Computed values

At the r2SCAN on r2SCAN+rVV10 geometries level, a Cl atom (bonded to Ta, and to Mo of the surface; one of 2 alike) of intact adsorbed TaCl5 on clean Mo(110) surface (surface coverage 0.89 nm⁻²) (remark: at best metastable, as a reacted form is lower) shows a ground-state partial charge on Cl from Bader analysis of -0.61 e, a q<sub>Bader</sub>(Cl) with the core hole (hole charge included) of -0.06 e and a Bader electrons gained by the adsorbate upon core-hole creation (overestimates the charge transfer) of 0.68.

According to r2SCAN on r2SCAN+rVV10 geometries, a Cl atom (bonded to Si) of intact adsorbed Si(nPr)Cl3 on a-Al<sub>2</sub>O<sub>3</sub> with OH coverage of 7.2 nm⁻² (surface coverage 0.90 nm⁻²) (remark: one small patch, and a learned potential made the glass; the surface is metastable, as it has a lower form; at best metastable, as a reacted form is lower; a bond of the surface opens) has a ground-state partial charge on Cl from Bader analysis of -0.75 e, a q<sub>Bader</sub>(Cl) with the core hole (hole charge included) of 0.01 e and a Bader electrons gained by the adsorbate upon core-hole creation (overestimates the charge transfer) of 0.09.